[r²SCAN] SnSi4C [Imm2], neutral Sn vacancy, 30-atom cell: largest shift of a host atom = 0.590 Å